[r²SCAN+rVV10] free-standing (0001) film of 4 cation layers cut from hexagonal (P-3m1) La2O3, indexed on a 3.9 × 3.9 × 6.1 Å cell, at +2% biaxial strain, bare (remark: not checked against measurements): ⟨M–O⟩ bond length of 3-coordinated surface O atoms = 2.38 Å, average net atomic charge (Bader) of surface oxygen with 3 cation neighbors = -1.38 e
[r²SCAN+rVV10] Si(100)-(2×1) bearing one H and one OH per dimer, with the OH groups lined up along one side of the row, etch step (*Si)2(*SiH)Si(OH) + HBr(g) → (*Si)2SiBr(OH) + *SiH2 (HBr breaking the Si-Si dimer bond), 1.18 nm² cell: ZPE correction to the activation energy from the adsorbed state = -0.06 eV, ZPE(TS) − ZPE(separated reactants) = -0.01 eV, ΔZPE of adsorption before reaction = 0.05 eV, zero-point correction to ΔE_r, infinitely separated reactants to product = 0.08 eV
[ωB97M-V//ωB97X-D3(BJ)] gas-phase dissociation Ti(tBu)Cl3⁺ → Ti(tBu)Cl2 + Cl⁺ (remark: not checked against measurements; the ion is at best metastable): dissociation energy at 0 K = 8.58 eV
[a mean-field microkinetic model on RPBE//rev-vdW-DF2 (worse than guessing on published processes)] CpMo(CO)3H/purge/HI/purge/H2/purge sequence for thermal ALD of Mo on Mo(110), doses: 10 Pa for 2 s then 100 Pa for 10 s then 100 Pa for 10 s, with 5 s purges (remark: this model missed its lab check; the model has no sink for the precursor's carbon, so any that stays limits growth; no growth of Mo, with solid C favoured; that may be false, as this functional puts deposition too far uphill): net growth per cycle of molybdenum at a deposition temperature of 200 °C = 0.041 atoms/nm²
[ωB97M-V//ωB97X-D3(BJ)] gas-phase dissociation SiMeEt⁻ → SiMe + C2H5⁻ (remark: not checked against measurements): dissociation energy at 0 K = 3.66 eV
[r²SCAN with semicore states] amorphous InGaZnO4 of low density (4.75 g/cm³), In atom (bonded to 5 O at 2.02 to 2.22 Å), defect-free, quenched sample 7 (remark: such values missed their lab check, which had only other elements; a learned potential made the glass): C_Q(¹¹⁵In) = -222 MHz
[PBEsol on r²SCAN geometries] an extra Rh atom in amorphous Al2O3, mean over cells' lowest sites (remark: not checked against measurements; a learned potential made the glass): transition level ε(+3/+2) measured from the VBM = 0.58 eV
[r²SCAN+rVV10] manganese-doped tetragonal HfO2 (space group P42/nmc) with Mn on 6.25% of its cation sites and compensating vacancies on 3.12% of its O sites, stress-free, one quasi-random Hf30Mn2O62 cell (remark: this method missed its lab check; the tetragonal cell is distorted, and is tetragonal only on average): mean static k value at fixed strain = 27.5, lowest principal clamped static permittivity ε^S = 22.7, intermediate principal component of the static permittivity tensor (clamped) = 26.7, largest principal low-frequency dielectric constant, clamped (fixed strain) = 33.1
[RPBE//rev-vdW-DF2] the reaction Ni(EtCp)* + O* → Ni* + cyclo[C(CH2CH3)(O)CHCHCHCH]* on Ni(111) (remark: close to its periodic image, so may depend on the cell's size; DFT didn't follow the whole path): activation barrier with respect to the separately adsorbed reactants = 2.71 eV
[r²SCAN] InGaZnO4:Nb (R3m, 11.1% substitution on the Ga site, [Nb] = 1.4×10²¹ cm⁻³), crystal with Ga and Zn in separate layers, periodic array of neutral dopants, at the undoped r2SCAN lattice, site symmetry m, no spin-orbit coupling (remark: not checked against measurements; another form is close in energy, and other methods may prefer it): Nb contribution to the conduction band minimum = 0.9 %, conduction band edge spin splitting (minority minus majority) = 0.017 eV
[PBEsol ΔSCF on HSE06 geometries] Si3N4-on-silicon system with (001) substrate orientation, Si atom (bonded to 1 H at 1.48 Å and 3 Si at 2.31 to 2.33 Å; bonded to the added H; 5.4 Å into the Si from the interface) at a Si vacancy with added 2 H (charge 0; 4.3 Å into the Si from the interface) in a stack (remark: atoms' shifts narrowly missed their lab check; one small model of the interface; the frozen core made Si's shifts 12% too large in test molecules): ΔBE(Si 2p) vs. the interior mean of defect-free Si = -0.18 eV, Si 2p core-level shift in the initial-state approximation, relative to the average for atoms inside the silicon in the absence of the defect = -0.35 eV, ΔBE(Si 2p), final-state term, w.r.t. mean line inside defect-free Si = 0.17 eV
[r²SCAN] tungsten (Im-3m), under a constant hydrostatic tension of 2 GPa, in shear on (112) along [-1-11], other stresses relaxed, stress and strain counted from the hydrostatic state: enthalpy per atom relative to the unsheared state at a shear strain of 1.4% = 1.7 meV/atom, enthalpy per atom relative to the unsheared state at a shear strain of 3.5% = 10.2 meV/atom, enthalpy per atom relative to the unsheared state at a shear strain of 7% = 39.4 meV/atom, enthalpy per atom relative to the unsheared state at a shear strain of 10.5% = 84.9 meV/atom, enthalpy per atom relative to the unsheared state at a shear strain of 14% = 143.0 meV/atom, enthalpy per atom relative to the unsheared state at a shear strain of 17.5% = 208.2 meV/atom
[PW6B95-D3(BJ)//ωB97X-D3(BJ)] reactant complex of the gas-phase reaction Hf(N(CH3)2)4 + Si(NH2)4 → Hf(NHSi(NH2)3)(N(CH3)2)3 + HN(CH3)2, singlet; second reactant: a molecular model of an amino group; surface modeled: silicon nitride (remark: not checked against measurements): relative enthalpy at 298 K (vs. separated reactants) = -82.9 kJ mol⁻¹
[r²SCAN-D4//ωB97X-D3(BJ)] gas-phase ion-pair formation e⁻ + GeCl4(NHMe2) → GeCl3(NHMe2)⁺ + Cl⁻ + e⁻ (remark: not checked against measurements): thermochemical onset at 0 K = 5.85 eV
[r²SCAN+rVV10//rev-vdW-DF2] the reaction CH3C(CH2)CC(CH2)CH3* → CH3C(CH)CC(CH2)CH3* + H* on Ru(10-11) (remark: the same calculation in rev-vdW-DF2 missed its lab check): activation energy from the adsorbed reactant = 0.24 eV
[r²SCAN on r²SCAN+rVV10 geometries] a-SiO2 (4.1 OH/nm²), surface O atom (bonded to Si, and to C of the adsorbate; 2.2 Å below the adsorbate-free surface's top heavy atom) beside reacted C2H4 (inserted into a surface Si-O bond), coverage 0.69 per nm² (remark: one small patch, and a learned potential made the glass; the surface is metastable, as it has a lower form; other products may be lower): atoms-in-molecules (AIM) charge on O in the ground state = -1.39 e, final-state Bader charge of O, including the core-hole charge = -0.78 e